Al<sub>3</sub>InAsSb<sub>3</sub> (#8), biaxially strained by +3% in the (001) plane by M06 => calculated direct band gap 1.131 eV
Pt<sub>2</sub>PbSrBa<sub>2</sub>O<sub>6</sub> (#8), biaxially strained by +1.6% in the (010) plane by r2SCAN+rVV10+SOC => calculated direct band gap 1.054 eV
HfMgO<sub>3</sub> (#148), at the lattice parameters of CdHfO<sub>3</sub> by DFT (LDA) => calculated direct band gap 4.406 eV
AlInPSb (#25), under 2 GPa by AM05 => calculated direct band gap 0.440 eV